First-principles data

Formula & Symmetry & System & lab value & Theory & Remark & Result \\
\hline
alpha-SrSiO3 & C2/c, no. 15 & ε_[010] = +2.4%, uniaxial & - & PBEsol & doubtful & directionally averaged hole effective mass (harmonic mean) 4.398 m₀ \\
Pt2Si & I4/mmm & +2% uniaxial strain along [110], other dimensions held & - & rSCAN & - & calculated band-gap energy 0.0 eV \\
W3Ta2MoAl2 & Pm & - & - & PBEsol+DMFT & - & calculated band-gap energy 0.0 eV \\
RhGa2 & P4/mmm & - & - & PBEsol & - & lowest optical phonon frequency at Γ (imaginary shown as negative) 111.0 cm-1 \\
In4CuO7 & C2/m, no. 12 & at 16 GPa & - & HSE12s & - & D(E) averaged from about 0.4 eV below to about 0.4 eV above EF 0.044 states/eV per atom \\
Pb5HgSe6 & C2/m & -0.75% biaxial strain in the (001) plane & - & PBEsol & - & volume per atom 27 Å³/atom \\
AgFe2SbTe4 & Aem2, no. 39 & -2.4% equibiaxial strain in (001) & - & HSE06 & doubtful & calculated min. direct gap 0.500 eV \\
Ba3Zn2Sn4 & C2/m, no. 12 & +2% equibiaxial strain in (001) & - & r2SCAN & - & D(E) averaged from about 0.2 eV below to about 0.2 eV above EF 0.234 states/eV per atom; strain-induced change in total energy 6.859 meV atom⁻¹; average in-plane stress (tensile positive) 1.637 GPa \\
NiMoSb2 & P63/mmc, no. 194 & - & - & HSE06 & - & calculated band-gap energy 0.0 eV \\
Sr2Cu2O5 & Pbam & -3% uniaxial strain along [001], other dimensions held & - & r2SCAN & doubtful & strain-induced change in total energy 8.218 meV atom⁻¹ \\
C8H4Cr2S8P2 & Cmce, no. 64 & - & - & r2SCAN+rVV10 & - & theoretical density 1.784 g/cc; avg. NN distance rNN 1.538 Å; unit cell dimension a 13.99 Å; cell length b 12.58 Å; cell parameter along the c axis 11.06 Å; mean distance between the S site and its first-shell neighbors 1.549 Å \\
MgLa2SiSe6 & R-3 & - & - & r2SCAN & - & volume per atom 24 Å³/atom \\
FeCoPd4 & P21/m, no. 11 & - & - & HSE06 & - & net magnetization 1.1 μ_B/atom \\
ordered HgSnAs0.5Sb1.5 & Cm, no. 8 & - & - & r2SCAN & - & volume per atom 34 Å³/atom \\
Fe4CoPd3B4 & Amm2, no. 38 & - & - & PET-OMat-S (machine-learned potential) & - & volume per atom 10 Å³/atom \\
LaRuSn & P4/nmm & - & - & PBEsol & - & D(E) averaged from about 0.2 eV below to about 0.2 eV above EF 0.975 states/eV per atom; Hill-averaged shear modulus GH 27.34 GPa; modulus of elasticity (Hill average) 73.05 GPa; elastic stiffness coefficient c11 137.0 GPa; elastic stiffness coefficient c12 69.01 GPa; elastic stiffness coefficient c13 39.07 GPa \\
PtMn & P4/mmm, no. 123 & +3% equibiaxial strain in (100), other strain components zero & - & AM05 & doubtful: the run may have ended in a false, metastable or unconverged electronic or spin state & D(E) averaged from about 0.4 eV below to about 0.4 eV above EF 0.595 states/eV per atom \\
Au2SiSe3 & Cc, no. 9 & - & - & PBEsol & - & S-wave velocity of the polycrystalline material 1.464 km s⁻¹; θD^el 170.4 K \\
TiV2W & Immm, no. 71 & -1% equibiaxial strain in (100) & - & r2SCAN & - & unit cell dimension a 3.127 Å; cell length b 4.382 Å; cell parameter along the c axis 8.546 Å; theoretical density 9.461 g/cc; avg. NN distance rNN 2.599 Å; minimum first-shell distance around Ti 2.692 Å \\
TaCoSi & P-42m & - & - & PBEsol & doubtful & RI at 193 nm 1.445 \\
In2TeO6 & Cmce, no. 64 & - & - & LDA & doubtful: it includes the strain energy of another functional's geometry & formation energy per atom -1.5 eV/atom \\
In6N3PAs2 & P3m1 & P3m1 order with 8% unlike pairs & - & r2SCAN & - & formation energy per atom 0.0 eV/atom \\
CaPd4O8 & R-3m, no. 166 & - & - & MS0 & doubtful: it includes the strain energy of another functional's geometry & formation energy per atom -1.0 eV/atom \\
Na2YBiO4 & P2/m, no. 10 & - & - & r2SCAN & - & average electron effective mass 0.49 m₀ \\
SrRhCuGe2 & I-4m2, no. 119 & - & - & PBEsol & - & D(E) averaged from about 0.2 eV below to about 0.2 eV above EF 0.581 states/eV per atom \\
Fe8Au & Immm, no. 71 & NM calculation & - & MS-PBEl & doubtful: the cells may differ in a second way, such as a distortion that only some of them made, so their differences needn't come from the stated change & D(E) averaged from about 0.4 eV below to about 0.4 eV above EF 1.481 states/eV per atom \\
ordered YAl1.5In0.5N3 & P1, no. 1 & - & - & r2SCAN & - & median optical transition energy 6.689 eV \\
FePtNi3 & Imm2, no. 44 & - & - & HSE06 & - & calculated band-gap energy 0.0 eV \\
Ga4N2AsSb & Pmm2 & - & - & PBEsol & - & volume per atom 18 Å³/atom \\
FeZnPb2O6 & R3, no. 146 & ε_[0001] = +3%, uniaxial & - & HSE06 & - & maximum spin magnetic moment on a single atom 3.011 μB \\
TiNb2 & Cmcm, no. 63 & -2% equibiaxial strain in (100) & - & HSE06 & - & calculated band-gap energy 0.0 eV \\
MgSe & R-3m, no. 166 & - & MgSe (phase not stated): refractive index 2.48 (at 589 nm) & HSE06+BSE & - & refractive index at 589 nm including excitonic effects 2.274 \\